Computed values

Compound & Symmetry & Functional & Result \\
\hline
α-KNO3 & - & HSE06 & calculated band-gap energy 5.00 eV \\
CuGa2AsS2 & I-4m2 & HSE06 & formation energy per atom -0.60 eV atom⁻¹ \\
Pt2Se3S & P-3m1 & r2SCAN+rVV10 & V/N 20.6 Å³/atom \\
CuSn4Se4I & P3m1 & HSEsol & formation energy per atom -0.37 eV atom⁻¹ \\